Calculated properties

BiSbO2Te2 in Cmmm, orthorhombic, at 1.5 GPa / PBE+D4 / D(E) averaged from about 0.2 eV below to about 0.2 eV above EF 0.352 states/eV per atom
ReWSe2Te2 in P3m1, trigonal / optB88-vdW / D(E) averaged from about 0.2 eV below to about 0.2 eV above EF 0.707 states/eV per atom
RhAl2 in P4/mmm, tetragonal / r²SCAN / D(E) averaged from about 0.2 eV below to about 0.2 eV above EF 0.378 states/eV per atom / mean carrier speed at the Fermi energy 7.674 10⁵ m/s
AuPtSi2 in P21/m, monoclinic / LDA / D(E) averaged from about 0.2 eV below to about 0.2 eV above EF 0.309 states/eV per atom